{"compound": "solid Ni(tBu-dad)2", "system": "molecular crystal, space group P21/c", "method": "rev-vdW-DF2", "mean bond length ⟨d(Ni–N)⟩ [angstrom]": 1.888, "shortest C···H contact between neighbouring molecules [angstrom]": 2.72, "intermolecular d_min(H···H) [angstrom]": 2.22, "intermolecular d_min(C···C) [angstrom]": 3.68}